Bi14O20(SO4) [Cm] by the study of doping limits (r2SCAN, against HSE06's band edges) → n-type doping limit below the conduction-band bottom 1.16 eV, p-type doping limit above the valence-band top 1.39 eV
AlGaZnO4 [Cmcm] by the study of doping limits (r2SCAN, against HSE06's band edges) → n-type doping limit below the conduction-band bottom 0.23 eV
chalcopyrite ZnGeSb2 [I-42d] by the study of doping limits (r2SCAN, against HSE06's band edges) → n-type doping limit below the conduction-band bottom 0.05 eV, p-type doping limit above the valence-band top -0.48 eV, lower doping limit -0.48 eV
Lu2Sn2O7 (lutetium stannate) [Fd-3m] by the study of doping limits (r2SCAN, against HSE06's band edges) → n-type doping limit below the conduction-band bottom 0.44 eV, p-type doping limit above the valence-band top 1.14 eV
TbVO4 [I41/amd] by the study of doping limits (r2SCAN, against HSE06's band edges) → n-type doping limit below the conduction-band bottom -0.99 eV, p-type doping limit above the valence-band top 0.91 eV, lower doping limit -0.99 eV
kilchoanite (tricalcium disilicate) by the study of doping limits (r2SCAN, against HSE06's band edges) → n-type doping limit below the conduction-band bottom 0.72 eV, p-type doping limit above the valence-band top 1.28 eV
BeCd3Te4 [I-42m] by the study of doping limits (r2SCAN, against HSE06's band edges) → n-type doping limit below the conduction-band bottom 0.20 eV, p-type doping limit above the valence-band top -0.41 eV
Bi3InSe6 [R3m] by the study of doping limits (r2SCAN+rVV10, against HSE06's band edges) → n-type doping limit below the conduction-band bottom -0.09 eV